Calculated properties

At the LDA level, NbRh (space group P4/mmm) (+1.6% biaxial strain in the (100) plane, other dimensions held) (remark: without LO-TO splitting) shows a highest phonon wavenumber at q = 0 (without LO–TO splitting) of 214 cm⁻¹.

At the PBEsol level, B6N5Sb (space group Pmm2, orthorhombic) (remark: without LO-TO splitting) shows a highest phonon wavenumber at q = 0 (without LO–TO splitting) of 1109 cm⁻¹.

According to PET-OMAD-S (machine-learned potential), ordered Cd0.2Zn0.8S0.6Te0.4 (space group R3m, rhombohedral) (under biaxial strain of +1.5% in the (11-20) plane) (remark: without LO-TO splitting) has a highest phonon wavenumber at q = 0 (without LO–TO splitting) of 316 cm⁻¹.

At the GFN1-xTB (tight binding) level, PtMo2S3Se3 (space group P3m1, trigonal) (remark: doubtful: it relaxed to a cell whose proportions differ from the given one's by over 8%; without LO-TO splitting) shows a highest phonon wavenumber at q = 0 (without LO–TO splitting) of 296 cm⁻¹.

According to PBEsol, Ni6Ge2Si (space group P-62m) (remark: without LO-TO splitting) has a highest phonon wavenumber at q = 0 (without LO–TO splitting) of 401 cm⁻¹.

According to PBEsol, CuBiSe2 (space group R3m, rhombohedral) (remark: without LO-TO splitting) has a highest phonon wavenumber at q = 0 (without LO–TO splitting) of 213 cm⁻¹.

According to rev-vdW-DF2, TlVBr6 (space group C2/m, monoclinic) (remark: without LO-TO splitting) has a highest phonon wavenumber at q = 0 (without LO–TO splitting) of 232 cm⁻¹.

According to SevenNet-0 (machine-learned potential), Ga5AlP2As4 (space group R3) (+3.6% uniaxial strain along [1-100]) (remark: without LO-TO splitting) has a highest phonon wavenumber at q = 0 (without LO–TO splitting) of 364 cm⁻¹.